Computed values

FeO (I41/a, #88) | r2SCAN+U | spin polarisation of a current along its best direction: 0.0 % | largest altermagnetic splitting: 0.00 eV | mean altermagnetic splitting: 0.000 eV | lead of the best altermagnetic order over the best other: -6.2 meV per magnetic atom
Rb2RuBr4F2 (I4/mmm, #139) | r2SCAN+rVV10 | spin polarisation of a current along its best direction: 0.0 % | largest altermagnetic splitting: 0.00 eV | mean altermagnetic splitting: 0.000 eV
YCu3Cr4O12 (Im-3) | r2SCAN+U | spin polarisation of a current along its best direction: 0.0 % | largest altermagnetic splitting: 0.00 eV | mean altermagnetic splitting: 0.000 eV | lead of the best altermagnetic order over the best other: -38.4 meV per magnetic atom
Mn2O3(OH) (Cc, #9) | r2SCAN+U | spin polarisation of a current along its best direction: 0.0 % | largest altermagnetic splitting: 0.00 eV | mean altermagnetic splitting: 0.000 eV | lead of the best altermagnetic order over the best other: -51.9 meV per magnetic atom
Li2Co3MnO8 (R-3m, #166) | r2SCAN+U | spin polarisation of a current along its best direction: 0.0 % | largest altermagnetic splitting: 0.00 eV | mean altermagnetic splitting: 0.000 eV
ZnCr2F6 (P21/c, #14) | DFT (r2SCAN) | spin polarisation of a current along its best direction: 0.0 % | largest altermagnetic splitting: 0.00 eV | mean altermagnetic splitting: 0.000 eV | lead of the best altermagnetic order over the best other: -2.0 meV per magnetic atom
LiLaFeTe3 (Cmcm, #63) | DFT (r2SCAN) | spin polarisation of a current along its best direction: 0.0 % | largest altermagnetic splitting: 0.00 eV | mean altermagnetic splitting: 0.000 eV | lead of the best altermagnetic order over the best other: -2.7 meV per magnetic atom
MnF3 (R-3c, #167) | DFT (r2SCAN) | spin polarisation of a current along its best direction: 0.0 % | largest altermagnetic splitting: 0.00 eV | mean altermagnetic splitting: 0.000 eV
CsVBr3 (P63/mmc) | r2SCAN+U+rVV10 | spin polarisation of a current along its best direction: 0.0 % | largest altermagnetic splitting: 0.00 eV | mean altermagnetic splitting: 0.000 eV | lead of the best altermagnetic order over the best other: -0.6 meV per magnetic atom
Ca2FeSbO6 (P21/c) | r2SCAN+U | spin polarisation of a current along its best direction: 0.0 % | largest altermagnetic splitting: 0.00 eV | mean altermagnetic splitting: 0.000 eV | lead of the best altermagnetic order over the best other: -0.4 meV per magnetic atom
CoCrO2(OH)2 (Fdd2, #43) | r2SCAN+U | spin polarisation of a current along its best direction: 0.0 % | largest altermagnetic splitting: 0.00 eV | mean altermagnetic splitting: 0.000 eV | lead of the best altermagnetic order over the best other: -18.9 meV per magnetic atom
FeOsO4 (P2/c, #13) | r2SCAN+U | spin polarisation of a current along its best direction: 0.0 % | largest altermagnetic splitting: 0.00 eV | mean altermagnetic splitting: 0.000 eV